First-principles data

Calculations on the reaction Rh(hfac)(CO)2* → Rh(CO)2* + hfac* on Rh(111) precovered with 4.5 C2H5 per nm² (1.57 nm² cell, hfac: hexafluoroacetylacetonate) with RPBE//rev-vdW-DF2 yield an energy of the transition state relative to the gas-phase reactant of 4.03 eV and an energy of the transition state less that on the clean surface, both relative to the gas of 3.55 eV.